Calculations on one Pb atom on free-standing monolayer 1H-MoS2 with O in place of both S atoms of one column (where it lands) with r2SCAN+rVV10 yield an electrons lost by Pb according to Bader charge analysis of 0.56 e, a Hirshfeld magnetic moment of Pb of 1.10 μB, a M_tot of 2 μB and a distance of closest approach between Pb and O atoms of 2.31 Å.